Q: What does HSE give for Al$_2$Ga$_2$SeTe$_5$ (space group P1)?
A: The calculated bandgap energy is 0.98 eV.

Task: estimate the vdW-DF-cx result for a (11$\bar{2}$0) slab of Mo$_3$Nb$_4$V$_2$ (space group P$\bar{3}$m1) (4.5 Å film).
Answer: calculated bandgap energy 0.00 eV

Task: estimate the HSE result for a (110) slab of CuPt$_5$ (space group C2/m) (5.3 Å film).
Answer: calculated bandgap energy 0.00 eV

Q: What does r2SCAN+SOC give for Hf substituting for Zr (site 2 of 3) in Zr3Al2 (space group P42/mnm) (1 in 24)?
A: The density of states N(E) averaged over approximately E$_F$ ± 0.4 eV is 0.940 states/eV per atom.